At the LDA level, o-Hf₀.₅Zr₀.₅O₂ (Pca2₁, polar) with 3.12% of O sites vacant and uncompensated (biaxially strained (+2%) (001) film, one Hf₁₆Zr₁₆O₆₂ special quasi-random supercell, monodomain state, direction 1 the long axis and direction 3 the polar axis, with P measured from fluorite) (remark: not checked against measurements) shows an elastic tensor component C11 of 332 GPa, an elastic tensor component C22 of 365 GPa, an elastic tensor component C33 of 303 GPa, an elastic tensor component C23 of 109 GPa, an elastic tensor component C13 of 98 GPa and an elastic tensor component C12 of 118 GPa. At the r2SCAN+rVV10 level, Sc-doped polar orthorhombic HfO₂ (Pca2₁) with Sc on 6.25% of cation sites and charge-compensating vacancies on 1.56% of O sites (biaxially strained (+1%) (111) film, one Hf₃₀Sc₂O₆₃ special quasi-random supercell, monodomain state, direction 1 the long axis and direction 3 the polar axis, with P measured from fluorite) (remark: not checked against measurements) shows an elastic tensor component C11 of 365 GPa, an elastic tensor component C22 of 397 GPa, an elastic tensor component C33 of 400 GPa, an elastic tensor component C23 of 126 GPa, an elastic tensor component C13 of 104 GPa and an elastic tensor component C12 of 138 GPa. According to r2SCAN+rVV10, In-doped polar orthorhombic HfO₂ (Pca2₁) with In on 12.5% of cation sites and charge-compensating vacancies on 3.12% of O sites (no applied stress, random alloy modelled by one Hf₂₈In₄O₆₂ SQS, single-domain, axis convention: 1 the longest axis, 3 parallel to P on the fluorite-referenced branch) (remark: not checked against measurements) has an elastic tensor component C11 of 359 GPa, an elastic tensor component C22 of 388 GPa, an elastic tensor component C33 of 381 GPa, an elastic tensor component C23 of 133 GPa, an elastic tensor component C13 of 110 GPa and an elastic tensor component C12 of 147 GPa. At the LDA level, wurtzite AlN with In on 4.17% of the cation sites and Y on 4.17% of the cation sites (stress-free, one quasi-random Al44In2Y2N48 cell, single domain) (remark: not checked against measurements) shows an elastic tensor component C11 of 361 GPa, an elastic tensor component C12 of 143 GPa, an elastic tensor component C13 of 117 GPa, an elastic tensor component C33 of 338 GPa and an elastic tensor component C44 of 105 GPa. At the r2SCAN+rVV10 level, the noncentrosymmetric orthorhombic Pca2₁ polymorph of Hf₀.₇₅Zr₀.₂₅O₂ (no applied stress, random alloy modelled by one Hf₂₄Zr₈O₆₄ SQS, single-domain, axis convention: 1 the longest axis, 3 parallel to P on the fluorite-referenced branch) (remark: not checked against measurements) shows an elastic tensor component C11 of 405 GPa, an elastic tensor component C22 of 412 GPa, an elastic tensor component C33 of 400 GPa, an elastic tensor component C23 of 133 GPa, an elastic tensor component C13 of 118 GPa and an elastic tensor component C12 of 157 GPa. According to LDA, wurtzite-structure AlN with 33.3% of its cation sites occupied by La ((0001) layer biaxially strained by 0%, one quasi-random Al₃₂La₁₆N₄₈ structure, one polar domain) (remark: not checked against measurements) has an elastic tensor component C11 of 197 GPa, an elastic tensor component C12 of 113 GPa, an elastic tensor component C13 of 106 GPa, an elastic tensor component C33 of 238 GPa and an elastic tensor component C44 of 40 GPa. According to r2SCAN+rVV10, polar orthorhombic ZrO₂ (space group 29) with a cation-site Ti fraction of 12.5% (biaxially strained (+2%) (001) film, one Zr₂₈Ti₄O₆₄ special quasi-random supercell, monodomain state, direction 1 the long axis and direction 3 the polar axis, with P measured from fluorite) (remark: not checked against measurements; the polar phase is strongly distorted) has an elastic tensor component C11 of 153 GPa, an elastic tensor component C22 of 324 GPa, an elastic tensor component C33 of 332 GPa, an elastic tensor component C23 of 95 GPa, an elastic tensor component C13 of 32 GPa and an elastic tensor component C12 of 29 GPa. According to GGA-PBEsol, (Li, Al)-codoped w-ZnO with Li on 25% and Al on 25% of cation sites (zero pressure, one Zn₂₄Li₁₂Al₁₂O₄₈ SQS, single-domain state) (remark: not checked against measurements) has an elastic tensor component C11 of 165 GPa, an elastic tensor component C12 of 82 GPa, an elastic tensor component C13 of 75 GPa, an elastic tensor component C33 of 170 GPa and an elastic tensor component C44 of 41 GPa. According to LDA, polar orthorhombic Hf₀.₅Zr₀.₅O₂ (space group 29) with a cation-site Ge fraction of 6.25% (biaxially strained (-2%) (001) film, one Hf₁₅Zr₁₅Ge₂O₆₄ special quasi-random supercell, monodomain state, direction 1 the long axis and direction 3 the polar axis, with P measured from fluorite) (remark: not checked against measurements) has an elastic tensor component C11 of 439 GPa, an elastic tensor component C22 of 404 GPa, an elastic tensor component C33 of 424 GPa, an elastic tensor component C23 of 155 GPa, an elastic tensor component C13 of 142 GPa and an elastic tensor component C12 of 197 GPa. At the r2SCAN+rVV10 level, wurtzite-structure Al₀.₇₅Sc₀.₂₅N with 12.5% of its cation sites occupied by In (zero pressure, one Al₃₀Sc₁₂In₆N₄₈ SQS, single-domain state) (remark: not checked against measurements) shows an elastic tensor component C11 of 306 GPa, an elastic tensor component C12 of 142 GPa, an elastic tensor component C13 of 125 GPa, an elastic tensor component C33 of 245 GPa and an elastic tensor component C44 of 93 GPa. At the r²SCAN level, Gd-doped polar orthorhombic Hf₀.₅Zr₀.₅O₂ (Pca2₁) with Gd on 6.25% of cation sites and charge-compensating vacancies on 1.56% of O sites (biaxially strained (-1%) (001) film, one Hf₁₅Zr₁₅Gd₂O₆₃ special quasi-random supercell, monodomain state, direction 1 the long axis and direction 3 the polar axis, with P measured from fluorite) (remark: not checked against measurements) shows an elastic tensor component C11 of 391 GPa, an elastic tensor component C22 of 386 GPa, an elastic tensor component C33 of 394 GPa, an elastic tensor component C23 of 134 GPa, an elastic tensor component C13 of 122 GPa and an elastic tensor component C12 of 164 GPa. According to HSE06, polar orthorhombic Hf₀.₅Zr₀.₅O₂ (space group 29) with a cation-site Sn fraction of 12.5% (no applied stress, random alloy modelled by one Hf₁₄Zr₁₄Sn₄O₆₄ SQS, single-domain, axis convention: 1 the longest axis, 3 parallel to P on the fluorite-referenced branch) (remark: not checked against measurements) has an elastic tensor component C11 of 221 GPa, an elastic tensor component C22 of 385 GPa, an elastic tensor component C33 of 371 GPa, an elastic tensor component C23 of 112 GPa, an elastic tensor component C13 of 35 GPa and an elastic tensor component C12 of 84 GPa. According to LDA, polar orthorhombic (Pca21) Hf0.5Zr0.5O2 ((111) film at -1% biaxial strain, one quasi-random Hf16Zr16O64 cell, single domain, axis 1 the long one and 3 along the polarization as counted from fluorite) (remark: not checked against measurements) has an elastic tensor component C11 of 441 GPa, an elastic tensor component C22 of 415 GPa, an elastic tensor component C33 of 388 GPa, an elastic tensor component C23 of 142 GPa, an elastic tensor component C13 of 144 GPa and an elastic tensor component C12 of 186 GPa. At the r²SCAN level, wurtzite AlN with Sc on 25% of the cation sites, with the dopants confined to every second basal plane (stress-free, Al36Sc12N48 cell, single domain) shows an elastic tensor component C11 of 331 GPa, an elastic tensor component C12 of 136 GPa, an elastic tensor component C13 of 124 GPa, an elastic tensor component C33 of 272 GPa and an elastic tensor component C44 of 96 GPa. At the r2SCAN+rVV10 level, (Zn, Ti)-codoped w-Al₀.₇₅Sc₀.₂₅N with Zn on 8.33% and Ti on 8.33% of cation sites (zero pressure, one Al₂₈Sc₁₂Ti₄Zn₄N₄₈ SQS, single-domain state) (remark: not checked against measurements) shows an elastic tensor component C11 of 307 GPa, an elastic tensor component C12 of 149 GPa, an elastic tensor component C13 of 133 GPa, an elastic tensor component C33 of 219 GPa and an elastic tensor component C44 of 96 GPa. At the r²SCAN level, (Mg, Zr)-codoped w-GaN with Mg on 8.33% and Zr on 8.33% of cation sites (zero pressure, one Ga₄₀Mg₄Zr₄N₄₈ SQS, single-domain state) (remark: not checked against measurements) shows an elastic tensor component C11 of 318 GPa, an elastic tensor component C12 of 131 GPa, an elastic tensor component C13 of 103 GPa, an elastic tensor component C33 of 319 GPa and an elastic tensor component C44 of 85 GPa. According to GGA-PBEsol, Pr-doped polar orthorhombic HfO₂ (Pca2₁) with Pr on 6.25% of cation sites and charge-compensating vacancies on 1.56% of O sites (no applied stress, random alloy modelled by one Hf₃₀Pr₂O₆₃ SQS, single-domain, axis convention: 1 the longest axis, 3 parallel to P on the fluorite-referenced branch) (remark: not checked against measurements) has an elastic tensor component C11 of 357 GPa, an elastic tensor component C22 of 367 GPa, an elastic tensor component C33 of 364 GPa, an elastic tensor component C23 of 124 GPa, an elastic tensor component C13 of 112 GPa and an elastic tensor component C12 of 141 GPa. According to LDA, Ba-doped polar orthorhombic Hf₀.₅Zr₀.₅O₂ (Pca2₁) with Ba on 3.12% of cation sites and charge-compensating vacancies on 1.56% of O sites (biaxially strained (-2%) (111) film, one Zr₁₆Hf₁₅BaO₆₃ special quasi-random supercell, monodomain state, direction 1 the long axis and direction 3 the polar axis, with P measured from fluorite) (remark: not checked against measurements) has an elastic tensor component C11 of 428 GPa, an elastic tensor component C22 of 374 GPa, an elastic tensor component C33 of 348 GPa, an elastic tensor component C23 of 123 GPa, an elastic tensor component C13 of 141 GPa and an elastic tensor component C12 of 179 GPa. According to r2SCAN+rVV10, wurtzite Al₀.₆₇Sc₀.₃₃N with Mg on 8.33% of the cation sites and O on 8.33% of the anion sites (zero pressure, one Al₂₈Sc₁₆Mg₄N₄₄O₄ SQS, single-domain state) (remark: not checked against measurements) has an elastic tensor component C11 of 294 GPa, an elastic tensor component C12 of 151 GPa, an elastic tensor component C13 of 132 GPa, an elastic tensor component C33 of 179 GPa and an elastic tensor component C44 of 103 GPa. At the HSE06 level, wurtzite GaN with Zr on 6.25% of the cation sites and compensating vacancies on 2.08% of the cation sites (stress-free, one quasi-random Ga44Zr3N48 cell, single domain) (remark: not checked against measurements) shows an elastic tensor component C11 of 332 GPa, an elastic tensor component C12 of 131 GPa, an elastic tensor component C13 of 99 GPa, an elastic tensor component C33 of 347 GPa and an elastic tensor component C44 of 90 GPa. According to LDA, wurtzite-structure ZnO with 25% of its cation sites occupied by Be ((0001) layer biaxially strained by +1%, one quasi-random Zn₃₆Be₁₂O₄₈ structure, one polar domain) (remark: not checked against measurements) has an elastic tensor component C11 of 247 GPa, an elastic tensor component C12 of 131 GPa, an elastic tensor component C13 of 118 GPa, an elastic tensor component C33 of 251 GPa and an elastic tensor component C44 of 54 GPa. At the GGA-PBEsol level, Nb,N-codoped polar orthorhombic Hf₀.₅Zr₀.₅O₂ (Pca2₁) with Nb on 12.5% of cation sites and N on 6.25% of anion sites (no applied stress, random alloy modelled by one Hf₁₄Zr₁₄Nb₄O₆₀N₄ SQS, single-domain, axis convention: 1 the longest axis, 3 parallel to P on the fluorite-referenced branch) (remark: not checked against measurements) shows an elastic tensor component C11 of 376 GPa, an elastic tensor component C22 of 389 GPa, an elastic tensor component C33 of 386 GPa, an elastic tensor component C23 of 133 GPa, an elastic tensor component C13 of 114 GPa and an elastic tensor component C12 of 144 GPa. At the LDA level, o-ZrO₂ (Pca2₁, polar) with 1.56% of O sites vacant and uncompensated (film orientation: (111), biaxial strain: 0%, cell: Zr₃₂O₆₃, single domain, long axis: 1, polarization direction (fluorite reference): 3) (remark: not checked against measurements) shows an elastic tensor component C11 of 399 GPa, an elastic tensor component C22 of 385 GPa, an elastic tensor component C33 of 351 GPa, an elastic tensor component C23 of 128 GPa, an elastic tensor component C13 of 128 GPa and an elastic tensor component C12 of 167 GPa. At the LDA level, wurtzite-structure AlN with 33.3% of its cation sites occupied by Y ((0001) layer biaxially strained by +2%, one quasi-random Al₃₂Y₁₆N₄₈ structure, one polar domain) (remark: not checked against measurements) shows an elastic tensor component C11 of 243 GPa, an elastic tensor component C12 of 127 GPa, an elastic tensor component C13 of 119 GPa, an elastic tensor component C33 of 199 GPa and an elastic tensor component C44 of 88 GPa. At the r2SCAN+rVV10 level, wurtzite AlN with B on 8.33% of the cation sites ((0001) film at -3% biaxial strain, one quasi-random Al44B4N48 cell, single domain) (remark: not checked against measurements) shows an elastic tensor component C11 of 491 GPa, an elastic tensor component C12 of 194 GPa, an elastic tensor component C13 of 117 GPa, an elastic tensor component C33 of 473 GPa and an elastic tensor component C44 of 115 GPa. At the LDA level, Ca-doped polar orthorhombic HfO₂ (Pca2₁) with Ca on 6.25% of cation sites and charge-compensating vacancies on 3.12% of O sites (biaxially strained (+2%) (001) film, one Hf₃₀Ca₂O₆₂ special quasi-random supercell, monodomain state, direction 1 the long axis and direction 3 the polar axis, with P measured from fluorite) (remark: not checked against measurements) shows an elastic tensor component C11 of 308 GPa, an elastic tensor component C22 of 359 GPa, an elastic tensor component C33 of 348 GPa, an elastic tensor component C23 of 114 GPa, an elastic tensor component C13 of 100 GPa and an elastic tensor component C12 of 105 GPa. According to HSE06, Cd-doped polar orthorhombic ZrO₂ (Pca2₁) with Cd on 9.38% of cation sites and charge-compensating vacancies on 4.69% of O sites (no applied stress, random alloy modelled by one Zr₂₉Cd₃O₆₁ SQS, single-domain, axis convention: 1 the longest axis, 3 parallel to P on the fluorite-referenced branch) (remark: not checked against measurements; the polar phase is strongly distorted) has an elastic tensor component C11 of 273 GPa, an elastic tensor component C22 of 370 GPa, an elastic tensor component C33 of 363 GPa, an elastic tensor component C23 of 131 GPa, an elastic tensor component C13 of 86 GPa and an elastic tensor component C12 of 117 GPa. At the r2SCAN+rVV10 level, wurtzite GaN with Zn on 8.33% of the cation sites and Ge on 8.33% of the cation sites (stress-free, one quasi-random Ga40Zn4Ge4N48 cell, single domain) (remark: not checked against measurements) shows an elastic tensor component C11 of 354 GPa, an elastic tensor component C12 of 134 GPa, an elastic tensor component C13 of 98 GPa, an elastic tensor component C33 of 388 GPa and an elastic tensor component C44 of 93 GPa. According to LDA, wurtzite-structure GaN with 8.33% of its cation sites occupied by Sc (zero pressure, one Ga₄₄Sc₄N₄₈ SQS, single-domain state) (remark: not checked against measurements) has an elastic tensor component C11 of 340 GPa, an elastic tensor component C12 of 141 GPa, an elastic tensor component C13 of 112 GPa, an elastic tensor component C33 of 357 GPa and an elastic tensor component C44 of 89 GPa. At the r²SCAN level, (Mg, Ta)-codoped w-GaN with Mg on 4.17% and Ta on 2.08% of cation sites (zero pressure, one Ga₄₅Mg₂TaN₄₈ SQS, single-domain state) (remark: not checked against measurements) shows an elastic tensor component C11 of 346 GPa, an elastic tensor component C12 of 130 GPa, an elastic tensor component C13 of 96 GPa, an elastic tensor component C33 of 373 GPa and an elastic tensor component C44 of 93 GPa. According to r2SCAN+rVV10, polar orthorhombic Hf₀.₅Zr₀.₅O₂ whose cation sites are 12.5% La and 6.25% Ge, with 3.12% of the O sites vacant to compensate (no applied stress, random alloy modelled by one Hf₁₃Zr₁₃La₄Ge₂O₆₂ SQS, single-domain, axis convention: 1 the longest axis, 3 parallel to P on the fluorite-referenced branch) (remark: not checked against measurements) has an elastic tensor component C11 of 294 GPa, an elastic tensor component C22 of 342 GPa, an elastic tensor component C33 of 332 GPa, an elastic tensor component C23 of 124 GPa, an elastic tensor component C13 of 98 GPa and an elastic tensor component C12 of 127 GPa. At the GGA-PBEsol level, wurtzite-structure AlN with 4.17% of its cation sites occupied by B ((0001) layer biaxially strained by +3%, one quasi-random Al₄₆B₂N₄₈ structure, one polar domain) (remark: not checked against measurements) shows an elastic tensor component C11 of 332 GPa, an elastic tensor component C12 of 98 GPa, an elastic tensor component C13 of 107 GPa, an elastic tensor component C33 of 272 GPa and an elastic tensor component C44 of 123 GPa.